Within r2SCAN+SOC, Li1 Mg2 Np1 O6 (space group R3) is found to have a SOC-induced valence-band spin splitting of 70 meV and a spin splitting of the conduction band of 34 meV.
Na3In2RhO6 (space group C2/m) was studied in r2SCAN+SOC, where its SOC-induced valence-band spin splitting equals 0.00 meV, its k-linear spin-splitting coefficient of the valence band equals 0.00 eV Å, its spin splitting of the conduction band equals 0.00 meV and its conduction-band spin-splitting coefficient α equals 0.00 eV Å.
Within r2SCAN+SOC, C10H18N8O14U (space group P-1) is found to have a SOC-induced valence-band spin splitting of 0.00 meV, a k-linear spin-splitting coefficient of the valence band of 0.00 eV Å, a spin splitting of the conduction band of 0.00 meV and a conduction-band spin-splitting coefficient α of 0.00 eV Å.
Cl5 Na1 (space group Cm) was studied in r2SCAN+SOC, where its SOC-induced valence-band spin splitting equals 0.00 meV and its spin splitting of the conduction band equals 0.00 meV.
Within r2SCAN+SOC, KCd(CO3)F (space group P-6c2) is found to have a SOC-induced valence-band spin splitting of 0.00 meV and a spin splitting of the conduction band of 0.00 meV.
SnI2O6F2 (space group P21) was studied in r2SCAN+SOC, where its SOC-induced valence-band spin splitting equals 0.00 meV, its spin splitting of the conduction band equals 7 meV and its conduction-band spin-splitting coefficient α equals 0.16 eV Å.
Bi1 Li6 O6 Rb1 (space group R-3m) was studied in r2SCAN+SOC, where its SOC-induced valence-band spin splitting equals 0.00 meV, its k-linear spin-splitting coefficient of the valence band equals 0.00 eV Å, its spin splitting of the conduction band equals 0.00 meV and its conduction-band spin-splitting coefficient α equals 0.00 eV Å.
Within r2SCAN+SOC, Be1 Ga2 La2 O7 (space group P-421m) is found to have a SOC-induced valence-band spin splitting of 0.00 meV, a k-linear spin-splitting coefficient of the valence band of 0.08 eV Å and a spin splitting of the conduction band of 0.00 meV.
BaCaAsF (space group P4/nmm) was studied in r2SCAN+SOC, where its SOC-induced valence-band spin splitting equals 0.00 meV, its k-linear spin-splitting coefficient of the valence band equals 0.00 eV Å, its spin splitting of the conduction band equals 0.00 meV and its conduction-band spin-splitting coefficient α equals 0.00 eV Å.
Within r2SCAN+SOC, In1 O3 Sc1 (space group R-3) is found to have a SOC-induced valence-band spin splitting of 0.00 meV, a k-linear spin-splitting coefficient of the valence band of 0.00 eV Å, a spin splitting of the conduction band of 0.00 meV and a conduction-band spin-splitting coefficient α of 0.00 eV Å.
Ba3 Ge1 O5 (space group I4/mcm) was studied in r2SCAN+SOC, where its SOC-induced valence-band spin splitting equals 0.00 meV, its k-linear spin-splitting coefficient of the valence band equals 0.00 eV Å, its spin splitting of the conduction band equals 0.00 meV and its conduction-band spin-splitting coefficient α equals 0.00 eV Å.
Within r2SCAN+SOC, Hg1 O6 Te1 Zr1 (space group P-31c) is found to have a SOC-induced valence-band spin splitting of 0.00 meV, a k-linear spin-splitting coefficient of the valence band of 0.00 eV Å, a spin splitting of the conduction band of 0.00 meV and a conduction-band spin-splitting coefficient α of 0.00 eV Å.
Cl (space group Cmce) was studied in r2SCAN+SOC, where its SOC-induced valence-band spin splitting equals 0.00 meV, its k-linear spin-splitting coefficient of the valence band equals 0.00 eV Å, its spin splitting of the conduction band equals 0.00 meV and its conduction-band spin-splitting coefficient α equals 0.00 eV Å.
Within r2SCAN+SOC, BaSr2CaSb2O (space group I4mm) is found to have a SOC-induced valence-band spin splitting of 0.00 meV and a spin splitting of the conduction band of 0.00 meV.
Within r2SCAN+SOC, Bi1 Ca2 Cl8 Tl1 (space group P2/m) is found to have a SOC-induced valence-band spin splitting of 0.00 meV, a k-linear spin-splitting coefficient of the valence band of 0.00 eV Å, a spin splitting of the conduction band of 0.00 meV and a conduction-band spin-splitting coefficient α of 0.00 eV Å.
Within r2SCAN+SOC, F1 O2 V1 (space group Cc) is found to have a SOC-induced valence-band spin splitting of 4 meV and a spin splitting of the conduction band of 0.00 meV.
Within r2SCAN+SOC, Br1 H3 Li4 O3 (space group P21/m) is found to have a SOC-induced valence-band spin splitting of 0.00 meV, a k-linear spin-splitting coefficient of the valence band of 0.00 eV Å, a spin splitting of the conduction band of 0.00 meV and a conduction-band spin-splitting coefficient α of 0.00 eV Å.
Within r2SCAN+SOC, MgTiWO6 (space group P-31c) is found to have a SOC-induced valence-band spin splitting of 0.00 meV, a k-linear spin-splitting coefficient of the valence band of 0.00 eV Å, a spin splitting of the conduction band of 0.00 meV and a conduction-band spin-splitting coefficient α of 0.00 eV Å.
At1 F2 Rb1 (space group R-3m) was studied in r2SCAN+SOC, where its SOC-induced valence-band spin splitting equals 0.00 meV, its k-linear spin-splitting coefficient of the valence band equals 0.00 eV Å, its spin splitting of the conduction band equals 0.00 meV and its conduction-band spin-splitting coefficient α equals 0.00 eV Å.
Within r2SCAN+SOC, Bi1 La1 O2 S1 (space group P3m1) is found to have a SOC-induced valence-band spin splitting of 10 meV and a spin splitting of the conduction band of 890 meV.
Within r2SCAN+SOC, Fe1 S1 Te1 (space group Pmn21) is found to have a SOC-induced valence-band spin splitting of 0.00 meV, a spin splitting of the conduction band of 5 meV and a conduction-band spin-splitting coefficient α of 0.20 eV Å.
β-TlInS2 was studied in r2SCAN+SOC, where its SOC-induced valence-band spin splitting equals 0.00 meV, its k-linear spin-splitting coefficient of the valence band equals 0.00 eV Å, its spin splitting of the conduction band equals 0.00 meV and its conduction-band spin-splitting coefficient α equals 0.00 eV Å.
Cs2 S2 Sn1 Te1 (space group C2/m) was studied in r2SCAN+SOC, where its SOC-induced valence-band spin splitting equals 0.00 meV, its k-linear spin-splitting coefficient of the valence band equals 0.00 eV Å, its spin splitting of the conduction band equals 0.00 meV and its conduction-band spin-splitting coefficient α equals 0.00 eV Å.
Within r2SCAN+SOC, F12 Ra1 Sb2 (space group C2) is found to have a SOC-induced valence-band spin splitting of 4 meV and a spin splitting of the conduction band of 0.00 meV.